Compound; Symmetry; Method; Result
Sr2Fe2OSe2F2; I4/mmm; r²SCAN; "principal EFG component Vzz at the Sr site 1.65 ×10²¹ V/m²; Sr quadrupolar asymmetry parameter ηQ 0.00; absolute value of eQV_zz/h at the strontium nucleus 12.2 MHz; highest nuclear quadrupole resonance frequency of strontium 2.03 MHz; principal EFG component Vzz at the Fe site 8.98 ×10²¹ V/m²; Fe quadrupolar asymmetry parameter ηQ 0.22"
Y2ScRhAl3Si2; Amm2; r²SCAN; "principal EFG component Vzz at the Y site 2.82 ×10²¹ V/m²; Y quadrupolar asymmetry parameter ηQ 0.37; principal EFG component Vzz at the Sc site 1.33 ×10²¹ V/m²; Sc quadrupolar asymmetry parameter ηQ 0.49; absolute value of eQV_zz/h at the scandium nucleus 7.09 MHz; highest nuclear quadrupole resonance frequency of scandium 1.48 MHz"
Ti6GeBi2; P-62m; r²SCAN; "principal EFG component Vzz at the Ge site -5.82 ×10²¹ V/m²; Ge quadrupolar asymmetry parameter ηQ 0.00; absolute value of eQV_zz/h at the germanium nucleus 27.6 MHz; highest nuclear quadrupole resonance frequency of germanium 4.60 MHz; principal EFG component Vzz at the Bi site 9.99 ×10²¹ V/m²; Bi quadrupolar asymmetry parameter ηQ 0.00"
AgCuRhO4; Imma; r2SCAN+U; "principal EFG component Vzz at the Ag site 4.73 ×10²¹ V/m²; Ag quadrupolar asymmetry parameter ηQ 0.26; principal EFG component Vzz at the Cu site -11.4 ×10²¹ V/m²; Cu quadrupolar asymmetry parameter ηQ 0.32; absolute value of eQV_zz/h at the copper nucleus 60.9 MHz; highest nuclear quadrupole resonance frequency of copper 31.0 MHz"
LuCo2Ge2; I4/mmm; r²SCAN; "principal EFG component Vzz at the Lu site -5.83 ×10²¹ V/m²; Lu quadrupolar asymmetry parameter ηQ 0.00; absolute value of eQV_zz/h at the lutetium nucleus 492 MHz; highest nuclear quadrupole resonance frequency of lutetium 105 MHz; principal EFG component Vzz at the Co site -2.90 ×10²¹ V/m²; Co quadrupolar asymmetry parameter ηQ 0.00"
ZrPd7As2; I4/mmm; r²SCAN; "principal EFG component Vzz at the Zr site -0.23 ×10²¹ V/m²; Zr quadrupolar asymmetry parameter ηQ 0.00; absolute value of eQV_zz/h at the zirconium nucleus 0.983 MHz; highest nuclear quadrupole resonance frequency of zirconium 0.295 MHz; principal EFG component Vzz at the As site 3.80 ×10²¹ V/m²; As quadrupolar asymmetry parameter ηQ 0.00"
Ca2TaVO6; P21/c; r2SCAN+U; "principal EFG component Vzz at the Ca site -2.07 ×10²¹ V/m²; Ca quadrupolar asymmetry parameter ηQ 0.28; absolute value of eQV_zz/h at the calcium nucleus 2.05 MHz; highest nuclear quadrupole resonance frequency of calcium 0.435 MHz; principal EFG component Vzz at the Ta site -10.6 ×10²¹ V/m²; Ta quadrupolar asymmetry parameter ηQ 0.68"
CdNiSnO4; Imma; r2SCAN+U; "principal EFG component Vzz at the Cd site -2.66 ×10²¹ V/m²; Cd quadrupolar asymmetry parameter ηQ 0.69; principal EFG component Vzz at the Ni site 3.39 ×10²¹ V/m²; Ni quadrupolar asymmetry parameter ηQ 0.08; absolute value of eQV_zz/h at the nickel nucleus 13.3 MHz; highest nuclear quadrupole resonance frequency of nickel 6.64 MHz"
Ti3Ni2Zn3; P-62m; r²SCAN; "principal EFG component Vzz at the Ti site 3.28 ×10²¹ V/m²; Ti quadrupolar asymmetry parameter ηQ 0.51; absolute value of eQV_zz/h at the titanium nucleus 19.6 MHz; highest nuclear quadrupole resonance frequency of titanium 4.09 MHz; principal EFG component Vzz at the Ni site 3.79 ×10²¹ V/m²; Ni quadrupolar asymmetry parameter ηQ 0.00"
LaCuAs2; P4/nmm; r²SCAN; "principal EFG component Vzz at the La site -0.40 ×10²¹ V/m²; La quadrupolar asymmetry parameter ηQ 0.00; absolute value of eQV_zz/h at the lanthanum nucleus 2.00 MHz; highest nuclear quadrupole resonance frequency of lanthanum 0.429 MHz; principal EFG component Vzz at the Cu site 0.88 ×10²¹ V/m²; Cu quadrupolar asymmetry parameter ηQ 0.00"
SrSi2-type BaSi2; -; r²SCAN; "principal EFG component Vzz at the Ba site 3.08 ×10²¹ V/m²; Ba quadrupolar asymmetry parameter ηQ 0.00; absolute value of eQV_zz/h at the barium nucleus 17.6 MHz; highest nuclear quadrupole resonance frequency of barium 8.78 MHz; principal EFG component Vzz at the Si site -4.79 ×10²¹ V/m²; Si quadrupolar asymmetry parameter ηQ 0.00"
Cu2ZnSbS4; I-42m; r²SCAN; "principal EFG component Vzz at the Cu site -1.41 ×10²¹ V/m²; Cu quadrupolar asymmetry parameter ηQ 0.00; absolute value of eQV_zz/h at the copper nucleus 7.49 MHz; highest nuclear quadrupole resonance frequency of copper 3.74 MHz; principal EFG component Vzz at the Zn site -0.97 ×10²¹ V/m²; Zn quadrupolar asymmetry parameter ηQ 0.00"